When a Zn atom (bonded to 4 O at 1.89 to 2.10 Å) in amorphous InGaZnO4 with a low mass density of 5.24 g cm⁻³ (non-defective cell, melt-quench realization 3) is calculated with HSE06 on r2SCAN geometries (remark: such values missed their lab check; a learned potential made the glass), the zinc-67 quadrupolar coupling C_Q is 24.7 MHz. When a Cl atom (bonded to Si of the surface) of reacted BCl3 (split into BCl2 (on O) and Cl (on Si)) on dehydrated a-SiO2 surface carrying free OH groups (1.4 per nm²) alongside strained, exposed Si atoms (surface concentration Γ = 0.69 nm⁻²) is calculated with r2SCAN ΔSCF on r2SCAN+rVV10 geometries (remark: not checked against measurements; one small patch, and a learned potential made the glass; the surface is metastable, as it has a lower form; other products may be lower), the Cl 2p3/2 BE shift (reference: Cl attached to B in BCl3 vapor) is -0.85 eV, the Cl 2p3/2 binding-energy shift excluding final-state relaxation, relative to Cl bound to B in gaseous BCl3 is -0.11 eV and the final-state component ΔE_final of the Cl 2p3/2 shift from Cl bonded to B in BCl3 gas is -0.74 eV. We ran DD-PBE0 on HSE06 geometries on the carbon-silicon pair (C_{O}–Si_{Hf}) in monoclinic HfO2 (space group P2_1/c, monoclinic) (charge +1, spin 1/2, on the O site with 4 Hf at a mean 2.20 Å, about C1 symmetry, nucleus: Si with 3 O at 1.64 to 1.67 Å and 1 C at 1.85 Å, part of the defect, 1.85 Å from the atom with the most spin) (remark: this charge is never the stable one) and found that its ∫(ρ↑ − ρ↓) dV over the atom's Voronoi cell is 0.024 electrons. We ran RPBE on r2SCAN geometries on Si on Ru's site at the top of the slip by 1/3[-12-10] on (10-10) in Ru (space group P63/mmc) (remark: not checked against measurements) and found that its E_seg at the site nearest the fault plane, negative for binding is -0.276 eV and its minimum segregation energy among sites near the fault, negative if attractive is -0.681 eV. When a Zn atom (with a share of the trapped electrons; neighbours O at 1.95 and 2.11 Å; H at 2.01 Å; nearest metal Ga at 2.39 Å; 1.44 Å from the defect) at an O vacancy holding one H (charge -1; as H on metal; the missing O was bonded to 1 Ga and 3 Zn; nearest metals Zn at 1.4 Å, Zn at 1.9 Å, Zn at 2.0 Å, Ga at 2.3 Å and Zn at 3.3 Å) in a-GaZnO (Ga:Zn = 1:5) is calculated with HSE06 ΔSCF on r2SCAN geometries (remark: not checked against measurements; a learned potential made the glass; it may ionize in a larger cell; metals trap two of the electrons, and in HSE06 such forms are almost never as stable as charge +1; without the cell's charged background, about 0.2 eV higher per unit of positive charge), the Zn 2p core-level shift (CLS) from the mean Zn binding energy in the pristine film is 0.09 eV. We ran RPBE//r2SCAN+rVV10 on the reaction N-H* + Sn(NMe2)4 → N-Sn(NMe2)3* + HNMe2 (first ligand exchange) on β-Si3N4(0001) terminated with 6.0 NH2 and 6.0 NH groups per nm² (surface cell area 1.50 nm²) (remark: not checked against measurements; includes a rearrangement after desorption) and found that its E_des (product) is -1.48 eV. When an O atom (bonded to 2 In, 1 Ga and 1 Zn at 1.93 to 2.18 Å) in amorphous oxide with a metal composition of In:Ga:Zn = 5:1:3 (non-defective cell, melt-quench realization 2) is calculated with HSE06 on r2SCAN geometries (remark: such values missed their lab check; a learned potential made the glass), the C_Q(¹⁷O) is -2.75 MHz. When w-AlN:B with B at 8.33% of cation sites (ε = +3% (biaxial), (0001) film, Al44B4N48 SQS supercell, collective wurtzite-to-wurtzite inversion via the layered-hexagonal geometry) is calculated with r2SCAN+rVV10, the spontaneous polarisation along c, taken as half the switched charge is 125.1 μC/cm2, the mean anion displacement relative to the cations is 1.065 Å and the path-averaged dynamical charge of the anion is -3.04 e. When the reaction NH3(g) → NH2* + H* (dissociative adsorption) at two neighbouring rebonded atoms at a step's foot (bare Si and bare Si) on otherwise H-covered Si(001)-2×1 with rebonded SB steps (4.73 nm² cell) is calculated with HSE06-D3(BJ)//r2SCAN+rVV10 (remark: r2SCAN+rVV10 missed its lab check on barriers), the activation energy from the adsorbed state is 0.44 eV, the ΔE_TS with reactants at infinite separation as reference is -0.94 eV and the reverse barrier is 1.56 eV. We ran r2SCAN+SOC + Boltzmann transport with a constant relaxation time on Heusler Au2ScAl (DFT-r2SCAN optimised crystal structure) (remark: the same calculation in r2SCAN missed its lab check on Hall coefficients for a constant mean free path) and found that its weak-field ordinary Hall coefficient at 295 K is -0.286 ×10⁻¹⁰ m³/C. When MeSH adsorbed on bare Cu(111) (intact molecule, surface coverage 1.14 nm^-2) is calculated with vdW-DF2, the shortest adsorbate–surface S–Cu distance is 2.57 Å. When a substitutional platinum impurity at the silicon site in 4H-SiC (space group P6_3mc, hexagonal) (most stable geometry for each charge state) is calculated with DD-r2SCAN (remark: not checked against measurements), the lowest eigenvalue of the elastic dipole tensor in charge state +1, with the Fermi level at the VBM (positive for lattice expansion) is 7.6 eV, the P_2 (principal elastic dipole components ordered P_1 ≤ P_2 ≤ P_3, positive = expansive), q = +1, E_F = E_VBM is 7.6 eV and the largest eigenvalue of the defect force-dipole tensor at charge +1, with the Fermi level at the valence band edge (positive when the defect expands the lattice) is 11.9 eV.